harmonic transition-state theory on rev-vdW-DF2 run on surface decomposition of CH3CH(CH3)CH3* to CH3CH(CH2)CH3* + H* on the Al termination of NiAl(100) (remark: this method missed its lab check on barriers) finished: log10 of the forward rate coefficient in s⁻¹ at 200 °C = 2.9, log10 of the forward rate coefficient in s⁻¹ at 300 °C = 4.4, log10 of the forward rate coefficient in s⁻¹ at 400 °C = 5.6, 300 °C reverse rate constant per site at unit coverages, log10(k/s⁻¹) = -0.7, log10 of the fraction of gas-phase collisions with the surface that lead to reaction at 300 °C = -7.6